{"formula": "WCo4Al3", "sg": "I4/mmm", "xc": "DFT (LDA)", "magnetic moment [μ_B/atom]": 0.28}
{"formula": "α-tetrathiafulvalene (C6H4S4)", "sg": "P21/c, no. 14", "case": "+1.5% biaxial (001) strain at constant perpendicular cell length", "xc": "HSE06+D3(BJ)", "remark": "doubtful", "electron effective mass m* [m_e]": 1.38}